First-principles data

[DFT (LDA)] Ba3SrNb2O9 (space group P-3m1, no. 164), +3% biaxial strain parallel to (0001): hole mass (harmonic mean over directions) = 1.582 m_e, energy relative to the unstrained cell = 15.21 meV/atom, mean in-plane stress, positive in tension = 5.435 GPa
[r2SCAN+rVV10] Ga4PAs3 (space group Amm2, no. 38): hole mass (harmonic mean over directions) = 0.151 m_e